Simulation summary

Within r2SCAN+rVV10, KCa2PdSbO6 (#15) is found to have an area-weighted mean surface energy from the Wulff construction of 1.03 J m⁻², a fraction of the Wulff shape covered by the predominant {hkl} family of 44 %, an ECS flatness of 1.12, a particle elongation (Gibbs–Wulff construction) of 1.41, an equilibrium morphology sphericity of 0.90 and an E_form (5 nm NP) of -2.004 eV per atom.

Within r²SCAN, cubic Ti2C is found to have an area-weighted mean surface energy from the Wulff construction of 2.19 J m⁻², a fraction of the Wulff shape covered by the predominant {hkl} family of 69 %, an ECS flatness of 1, a particle elongation (Gibbs–Wulff construction) of 1, an equilibrium morphology sphericity of 0.90 and an E_form (5 nm NP) of -0.504 eV per atom.

Within PBEsol, Hf3Zr7TlC9Sb (#156) is found to have an area-weighted mean surface energy from the Wulff construction of 0.62 J m⁻², a fraction of the Wulff shape covered by the predominant {hkl} family of 84 %, an ECS flatness of 10.11 and a particle elongation (Gibbs–Wulff construction) of 1.

Within r2SCAN+rVV10, SrScRh3Sn2 (P4/nmm) is found to have an area-weighted mean surface energy from the Wulff construction of 0.85 J m⁻², a fraction of the Wulff shape covered by the predominant {hkl} family of 57 %, an ECS flatness of 2.78, a particle elongation (Gibbs–Wulff construction) of 1, an equilibrium morphology sphericity of 0.76 and an E_form (5 nm NP) of -0.691 eV per atom.

Within r²SCAN, Pu2C3-type Th2C3 is found to have an area-weighted mean surface energy from the Wulff construction of 1.33 J m⁻², an ECS flatness of 1, a particle elongation (Gibbs–Wulff construction) of 1 and an E_form (5 nm NP) of -0.213 eV per atom.

Within r²SCAN, HgCdZn2Ti9N8 (#156) is found to have an area-weighted mean surface energy from the Wulff construction of 0.86 J m⁻², a fraction of the Wulff shape covered by the predominant {hkl} family of 69 %, an ECS flatness of 4.21, a particle elongation (Gibbs–Wulff construction) of 1, an equilibrium morphology sphericity of 0.64 and an E_form (5 nm NP) of -1.391 eV per atom.

La4IrCu2Si3HI (#160) was studied in r²SCAN, where its area-weighted mean surface energy from the Wulff construction equals 0.56 J m⁻², its fraction of the Wulff shape covered by the predominant {hkl} family equals 62 %, its ECS flatness equals 3.51, its particle elongation (Gibbs–Wulff construction) equals 1, its equilibrium morphology sphericity equals 0.72 and its E_form (5 nm NP) equals -0.743 eV per atom.

Within r²SCAN, Zr16Co2As17 (#164) is found to have an area-weighted mean surface energy from the Wulff construction of 0.61 J m⁻², a fraction of the Wulff shape covered by the predominant {hkl} family of 68 %, an ECS flatness of 3.82, a particle elongation (Gibbs–Wulff construction) of 1, an equilibrium morphology sphericity of 0.66 and an E_form (5 nm NP) of -1.044 eV per atom.

CsZr9O6N6 (P-62m) was studied in r²SCAN, where its area-weighted mean surface energy from the Wulff construction equals 0.58 J m⁻², its fraction of the Wulff shape covered by the predominant {hkl} family equals 71 %, its ECS flatness equals 5, its particle elongation (Gibbs–Wulff construction) equals 1, its equilibrium morphology sphericity equals 0.62 and its E_form (5 nm NP) equals -2.425 eV per atom.

Within r2SCAN+rVV10, Ba4Nd4Cd4HF (I-4) (face: (0 0 1)) (remark: with most of the surface rearranged) is found to have an area-weighted mean surface energy from the Wulff construction of 0.60 J m⁻², a fraction of the Wulff shape covered by the predominant {hkl} family of 37 %, an ECS flatness of 1.56, a particle elongation (Gibbs–Wulff construction) of 1, an equilibrium morphology sphericity of 0.90 and an E_form (5 nm NP) of -0.538 eV per atom.

Within r²SCAN, YTh5 (#164) is found to have an area-weighted mean surface energy from the Wulff construction of 1.06 J m⁻², an ECS flatness of 1.15, a particle elongation (Gibbs–Wulff construction) of 1, an equilibrium morphology sphericity of 0.92 and an E_form (5 nm NP) of 0.288 eV per atom.

NaNb6O5(BO3)2 (P-3m1) (face: (0 0 1)) was studied in r²SCAN, where its area-weighted mean surface energy from the Wulff construction equals 0.53 J m⁻², its fraction of the Wulff shape covered by the predominant {hkl} family equals 75 %, its ECS flatness equals 6.1, its particle elongation (Gibbs–Wulff construction) equals 1, its equilibrium morphology sphericity equals 0.56 and its proportion of the equilibrium crystal habit covered by {0001} faces equals 75 %.

Within r2SCAN+rVV10, K2SiAs2 (Ibam) is found to have an area-weighted mean surface energy from the Wulff construction of 0.37 J m⁻², a fraction of the Wulff shape covered by the predominant {hkl} family of 31 %, an ECS flatness of 1.16, a particle elongation (Gibbs–Wulff construction) of 1.58, an equilibrium morphology sphericity of 0.89 and an E_form (5 nm NP) of -0.492 eV per atom.

Within r²SCAN, Nb4Ni14TlSb2 (#139) is found to have an area-weighted mean surface energy from the Wulff construction of 0.65 J m⁻², a fraction of the Wulff shape covered by the predominant {hkl} family of 76 %, an ECS flatness of 6.52, a particle elongation (Gibbs–Wulff construction) of 1, an equilibrium morphology sphericity of 0.55 and an E_form (5 nm NP) of -0.096 eV per atom.

Na6TaSbS8 (#81) was studied in r2SCAN+rVV10, where its area-weighted mean surface energy from the Wulff construction equals 0.36 J m⁻², its fraction of the Wulff shape covered by the predominant {hkl} family equals 63 %, its ECS flatness equals 1.08, its particle elongation (Gibbs–Wulff construction) equals 1, its equilibrium morphology sphericity equals 0.93 and its E_form (5 nm NP) equals -1.071 eV per atom.

Ti7Ta2Sn2C6As2 (#10) was studied in r²SCAN, where its area-weighted mean surface energy from the Wulff construction equals 0.53 J m⁻², its fraction of the Wulff shape covered by the predominant {hkl} family equals 79 %, its ECS flatness equals 6.83, its particle elongation (Gibbs–Wulff construction) equals 1.04, its equilibrium morphology sphericity equals 0.52 and its E_form (5 nm NP) equals -0.724 eV per atom.